Simulation summary

LDA predicts that HfSTe (P21/m) has a D(E) averaged from about 0.2 eV below to about 0.2 eV above EF of 0.117 states/eV per atom. PBEsol predicts that the orthorhombic Sc₅BiTe₄(010) surface (Immm) (t_film = 5.8 Å) has a D(E) averaged from about 0.2 eV below to about 0.2 eV above EF of 0.790 states/eV per atom. r2SCAN+rVV10 predicts that hexagonal ScAgGa (P6₃/mmc) has a D(E) averaged from about 0.2 eV below to about 0.2 eV above EF of 0.651 states/eV per atom. r2SCAN+SOC gives the tetragonal Ti₄AgZn(110) surface (P4/mmm) (t_film = 6.2 Å) a D(E) averaged from about 0.2 eV below to about 0.2 eV above EF of 1.450 states/eV per atom.